Compound & Symmetry & System & Theory & Remark & Surface energy σ [J m-2] \\
\hline
tetragonal La₁₆Pd₁₅GeSb₃₂ (001) surface & I4̄2m & - & r2SCAN+rVV10 & - & 0.99 \\
MnGa7(BF4)8 & P1 & (10-1) surface & r2SCAN & - & 0.11 \\
tetragonal CaCu₂O₄ (001) surface & I4₁/a & - & r2SCAN & - & 1.45 \\
monoclinic HfTi₄N₄ (101) surface & C2/m & - & r2SCAN & - & 1.66 \\
rhombohedral Hf₂NiAl₃ (112̄0) surface & R3̄m & - & r2SCAN & - & 2.06 \\
tetragonal Nb₃Cu₂ (105) surface & I4/mmm & - & PBEsol & - & 2.33 \\
tetragonal ordered Mg₀.₅Zn₀.₅S (101) surface & I4̄2d & - & r2SCAN & - & 0.80 \\
chalcopyrite CuGaTe2 & I-42d & (111) surface & r2SCAN & may be polar & 0.48 \\
tetragonal ErCu₂Ge₂ (103) surface & I4/mmm & - & r2SCAN & - & 1.05 \\
NaCrSi2O6 & C2/c & (110) surface & r2SCAN+U & - & 1.18 \\
tetragonal Fe₂Pt (110) surface & I4/mmm & - & r2SCAN & - & 2.28 \\
tetragonal YNiRh₂B (001) surface & P4/mmm & spin-unpolarized & r2SCAN & - & 2.23 \\
monoclinic C₆O₂F₄ (010) surface & P2₁/c & - & r2SCAN+rVV10 & - & 0.20 \\
Ti2CSb & P63/mmc & (0001) surface & PBEsol & - & 1.35 \\
Zr3Si & P42/n & (001) surface & r2SCAN+rVV10 & - & 2.06 \\
tetragonal SrAl₃Si (103) surface & I4mm & - & r2SCAN & - & 0.69 \\
triclinic CePd₇Au₄ (1̄21) surface & P1̄ & - & RPBE & - & 0.77 \\
tetragonal ThPt₂Zn₄ (110) surface & I4/mmm & - & r2SCAN & - & 1.07 \\
Y2Pt4Ga3 & Cmce & (150) surface & r2SCAN & - & 1.36 \\
tetragonal BaAg₂SiS₄ (211) surface & I4̄2m & - & r2SCAN & - & 0.50 \\
orthorhombic La₂Pd₄Zn₅ (131) surface & Fmmm & - & RPBE & - & 0.83 \\
orthorhombic LiNiSbO₄ (110) surface & Imma & - & r2SCAN & - & 1.10 \\
Y4Ga2O & I4/mmm & (103) surface & r2SCAN+rVV10 & - & 1.30 \\
Sc4AgZn3 & R-3m & (11-23) surface & r2SCAN & - & 1.56 \\